We ran r²SCAN with HSE06 band edges on Tb_La in rhombohedral LaOF (remark: further charges may be stable; 4f levels left out) and found that its (0/+1) defect level above the top of the valence band is 0.81 eV, its (0/+1) defect level below the bottom of the conduction band is 5.05 eV, its (−1/0) defect level above the top of the valence band is 5.21 eV and its (−1/0) defect level below the bottom of the conduction band is 0.64 eV.